Simulation summary

BaAu₂GeSe₄ (I222), constrained to the BaAu₂SiSe₄ lattice
functional: DFT (r2SCAN)
⟨dNN⟩: 2.522 angstrom
mean Ge-site bond distance (CN = 4): 2.382 angstrom

Sn₃Ge₂S₁₀ (P3̄m1), constrained to the Sn₃Ge₂Se₁₀ lattice
functional: rVV10
⟨dNN⟩: 2.652 angstrom
mean first-shell distance at the S site: 2.705 angstrom

monoclinic HfO₂
functional: DFT (r2SCAN)
remark: doubtful: two programs disagree under PBEsol
⟨dNN⟩: 2.066 angstrom
minimum first-shell distance around Hf: 2.033 angstrom

LaN (P6₃/mmc), constrained to the YN lattice
functional: DFT (r2SCAN)
⟨dNN⟩: 2.320 angstrom
mean La-site bond distance (CN = 5): 2.373 angstrom

TaMoCN (Pmn2₁), constrained to the TaNbCN lattice
functional: DFT (r2SCAN)
⟨dNN⟩: 2.191 angstrom
mean Mo-site bond distance (CN = 6): 2.200 angstrom

Ba₂AgAs (Fm3̄m), constrained to the Sr₂AgAs lattice
functional: DFT (r2SCAN)
⟨dNN⟩: 3.318 angstrom
mean Ba-site bond distance (CN = 8): 3.318 angstrom

YNiGa2 (R-3m), on the lattice of YNiSi2
functional: DFT (r2SCAN)
⟨dNN⟩: 2.476 angstrom
mean Ga-site bond distance (CN = 6): 2.490 angstrom

AsSI (P2₁/m), constrained to the AsSBr lattice
functional: HSE06+D3
⟨dNN⟩: 2.485 angstrom
mean I-site bond distance (CN = 3): 2.988 angstrom

InAl₂NP₂ (I4̄m2), +1.5% shear deformation between [100] and [001]
functional: DFT (r2SCAN)
⟨dNN⟩: 2.203 angstrom
minimum first-shell distance around In: 2.475 angstrom
longest In bond length in the first coordination shell: 2.483 angstrom

InGaTe₂ (I4/mcm), ε = -1.5% along [100], all other strain components zero
functional: DFT (PBEsol)
⟨dNN⟩: 2.825 angstrom
minimum first-shell distance around Ga: 2.654 angstrom
longest Ga bond length in the first coordination shell: 2.654 angstrom

Cu₃InC (Pm3̄m), constrained to the Ni₃InC lattice
functional: DFT (r2SCAN)
⟨dNN⟩: 2.078 angstrom
mean Cu-site bond distance (CN = 2): 1.919 angstrom

Al5P4Sb (R3m), on the lattice of Al5As4Sb
functional: DFT (r2SCAN)
⟨dNN⟩: 2.457 angstrom
mean P-site bond distance (CN = 4): 2.471 angstrom

Ge₃TiO₈ (P2/m), constrained to the Ge₃SiO₈ lattice
functional: DFT (r2SCAN)
⟨dNN⟩: 1.853 angstrom
mean Ti-site bond distance (CN = 6): 1.906 angstrom

cubic ZnTe, +2.25% shear deformation between [001] and [110]
functional: DFT (r2SCAN)
⟨dNN⟩: 2.638 angstrom
minimum first-shell distance around Te: 2.638 angstrom
longest Te bond length in the first coordination shell: 2.658 angstrom

Cu₂Au (Immm), constrained to the Pd₂Au lattice
functional: DFT (r2SCAN)
⟨dNN⟩: 2.762 angstrom
mean Cu-site bond distance (CN = 12): 2.810 angstrom

PbZn₃Se₂Te₂ (Amm2), constrained to the PbCd₃Se₂Te₂ lattice
functional: DFT (r2SCAN)
⟨dNN⟩: 2.679 angstrom
mean Zn-site bond distance (CN = 4): 2.732 angstrom

ZrSeH₂ (R3m), constrained to the ZrSH₂ lattice
functional: hybrid DFT (HSE06)
⟨dNN⟩: 2.140 angstrom
mean Se-site bond distance (CN = 14): 2.775 angstrom

LaBiAl2O6 (Imm2), +3% uniaxial strain along [100], other dimensions held
functional: hybrid DFT (HSE06)
⟨dNN⟩: 1.982 angstrom
minimum first-shell distance around Bi: 2.324 angstrom
longest Bi bond length in the first coordination shell: 3.093 angstrom

RbAgSc₂S₄ (P6̄m2), constrained to the RbKSc₂S₄ lattice
functional: DFT (r2SCAN)
⟨dNN⟩: 2.777 angstrom
mean Ag-site bond distance (CN = 6): 2.944 angstrom

TiNbMoAl (P4mm), +3.6% shear strain between [001] and [110]
functional: DFT (r2SCAN)
⟨dNN⟩: 2.693 angstrom
minimum first-shell distance around Al: 2.775 angstrom
longest Al bond length in the first coordination shell: 3.268 angstrom

Cs2HgGeS4 (C2), on the lattice of Cs2HgSnS4
functional: DFT (r2SCAN)
⟨dNN⟩: 2.587 angstrom
mean Ge-site bond distance (CN = 4): 2.251 angstrom

KGaC₂O₆ (R3̄), constrained to the KAlC₂O₆ lattice
functional: DFT (r2SCAN)
⟨dNN⟩: 1.484 angstrom
mean Ga-site bond distance (CN = 6): 1.958 angstrom

Cr₃Al (Fm3̄m), constrained to the Co₃Al lattice
functional: DFT (r2SCAN)
remark: doubtful
⟨dNN⟩: 2.449 angstrom
mean Cr-site bond distance (CN = 8): 2.449 angstrom

Pb₃Ge₄ (R3̄m), constrained to the Sn₃Ge₄ lattice
functional: DFT (r2SCAN)
⟨dNN⟩: 2.541 angstrom
mean Pb-site bond distance (CN = 4): 2.689 angstrom